First-principles data

Crystal  Case  Method  Remark  Co 2p3/2 BE (vs. E_F, one-point calibration to experiment) [eV]
bare Co(0001) surface  surface Co atom (bonded to 9 Co, and to C of the adsorbate; 0.1 Å above the adsorbate-free surface's top heavy atom; one of 3 alike) beside the adsorbed product of the step Mo(CO)6 → Mo(CO)5* + CO*, adsorbed at an areal density of 1.19/nm²  RPBE ΔSCF on r2SCAN+rVV10 geometries  its lab check passed, but had no case like this; its calibration, in a metal, may not carry over; the product may have lower forms; about the mean of a spin-split line  778.14